Simulation summary

Within r²SCAN+rVV10, BaY2S4 (Cmcm) is found to have a bulk modulus of 67 GPa. MgMn3O7 (R-3) was studied in r²SCAN+U, where its bulk modulus equals 108 GPa. Mg2Pd3Sc2 (R-3m) was studied in r2SCAN meta-GGA, where its bulk modulus equals 87 GPa. Within r²SCAN+rVV10, RaPb2P2 (R-3m) is found to have a bulk modulus of 37 GPa. BaCu2Mg (P63/mmc) was studied in r2SCAN meta-GGA, where its bulk modulus equals 39 GPa. Within r2SCAN meta-GGA, Ge2RhY2 (C2/m) is found to have a bulk modulus of 102 GPa. Within r2SCAN meta-GGA, Ga2La3 (C2/c) is found to have a bulk modulus of 49 GPa. Within r²SCAN+U, HfMoO6Sr2 (P21/c) is found to have a bulk modulus of 171 GPa. MgPd2Si2 (Fmmm) was studied in r2SCAN meta-GGA, where its bulk modulus equals 124 GPa. EuIn4Pd (Cmcm) was studied in r2SCAN meta-GGA, where its bulk modulus equals 61 GPa. Within r²SCAN+U, CaMn2O6Zr (R3) is found to have a bulk modulus of 144 GPa. MnInZrF7 (Cmcm) was studied in r²SCAN+U, where its bulk modulus equals 69 GPa. Au4CaMg2Sc (R-3m) was studied in r2SCAN meta-GGA, where its bulk modulus equals 76 GPa. P4Pd2Sr3 (C2/m) was studied in r2SCAN meta-GGA, where its bulk modulus equals 75 GPa. Dy(IO3)3·2H2O (P-1) was studied in r²SCAN+rVV10, where its bulk modulus equals 33 GPa. Al7Ca3Ga4 (C2/m) was studied in r2SCAN meta-GGA, where its bulk modulus equals 64 GPa. Within r2SCAN meta-GGA, Cu4Rh3 (I4/mmm) is found to have a bulk modulus of 201 GPa. Al3MgPd4 (P4/mmm) was studied in r2SCAN meta-GGA, where its bulk modulus equals 150 GPa. Within r2SCAN meta-GGA, In2La3Zn (P4/mmm) is found to have a bulk modulus of 49 GPa. La4Bi2AsN2 (C2/m) was studied in r²SCAN+rVV10, where its bulk modulus equals 38 GPa. Within r2SCAN meta-GGA, Al2CuPt3 (P4/mmm) is found to have a bulk modulus of 205 GPa. Within r2SCAN meta-GGA, Cu3O16P4V (Pm) is found to have a bulk modulus of 59 GPa. Within r2SCAN meta-GGA, B2CrIr5Sc2 (P4/mbm) is found to have a bulk modulus of 245 GPa. GeMg2 (P-62m) was studied in r2SCAN meta-GGA, where its bulk modulus equals 58 GPa. As measured, GeMg2 (Fm-3m) has a bulk modulus of 54.6 GPa (Voigt average from measured stiffnesses). Within r2SCAN meta-GGA, BaCaF6Mg (P-31c) is found to have a bulk modulus of 58 GPa. HoCuS2 (Pnma) was studied in r2SCAN meta-GGA, where its bulk modulus equals 80 GPa. SrPd2In5 (Immm) was studied in r2SCAN meta-GGA, where its bulk modulus equals 66 GPa. CoMgNiSn (F-43m) was studied in r2SCAN meta-GGA, where its bulk modulus equals 119 GPa. CaGaSiSr (Amm2) was studied in r2SCAN meta-GGA, where its bulk modulus equals 43 GPa. Within r2SCAN meta-GGA, PbYb2 (P63/mmc) is found to have a bulk modulus of 41 GPa. Cd3Th (P63/mmc) was studied in r2SCAN meta-GGA, where its bulk modulus equals 73 GPa. Within r2SCAN meta-GGA, C2GaHf4Se (P-6m2) is found to have a bulk modulus of 157 GPa.